Calculated properties

## β-zirconium nitride bromide, Zrᵢ defect, in the growth that favours it most
r2SCAN+rVV10 with HSE06 band edges results
remark: further charges may be stable
defect formation energy with EF halfway between the VBM and CBM: 0.43 eV